Simulation summary

| formula | case | theory | interatomic Cl-Ti distance in the activated complex (bond made by the reaction) [angstrom] | interatomic Si-F distance in the activated complex (bond made by the reaction) [angstrom] | silicon-chlorine distance in the transition-state geometry, for the bond that breaks [angstrom] | fluorine-titanium distance in the transition-state geometry, for the bond that breaks [angstrom] | lower bound on the barrier's imaginary frequency along the reaction coordinate at the transition state [cm-1] |
|---|---|---|---|---|---|---|---|
| (101) facet of anatase TiO2, fluorinated with 10.3 F per nm² | ligand transfer F* + SiCl2(CH3)2 → Cl* + SiFCl(CH3)2, which hands Cl to a top Ti atom (originally bonded to 4 O and 2 F), 1.16 nm² surface cell | r2SCAN+rVV10 | 2.52 | 1.95 | 2.36 | 1.95 | 130 |